crystal  case  functional  nearest-neighbor Be-S distance (charge state 0) [angstrom]  Be dopant offset from the lattice site at q = 0 [angstrom]  nearest-neighbor Be-S distance (charge state -2) [angstrom]  Be dopant offset from the lattice site at q = -2 [angstrom]
1T-HfS<sub>2</sub>  substitutional beryllium on the hafnium site  HSE06 hybrid DFT  2.09  0.95  2.05  1.12